{"compound": "AlP2Rb3", "space_group": "Ibam", "method": "r²SCAN+rVV10", "hole effective mass along a [m_0]": 0.66, "effective mass of holes in the c direction [m_0]": 0.71, "hole effective mass along the b axis [m_0]": 6.0}
{"compound": "CrF11Hf2Na", "space_group": "P-1", "method": "r²SCAN+U", "n-type DOS effective mass [m_0]": 16, "effective density of states for electrons at T = 300 K [cm⁻³]": 1.6e+21, "E(next same-spin CB) − E(lowest CB) [eV]": 0.70, "energy of the opposite-spin conduction band minimum above the CBM [eV]": 0.73, "mh* [m_0]": 21, "effective hole mass for density of states calculations [m_0]": 14}
{"compound": "InMg2Pt2", "space_group": "Immm", "method": "r2SCAN meta-GGA", "width of the hyperbolic region [eV]": 0.31, "avg. Im ε_inter for λ from 800 to 2500 nm": 18}
{"compound": "Ba3As2O6", "space_group": "P-1", "method": "r2SCAN meta-GGA", "me* [m_0]": 2.60}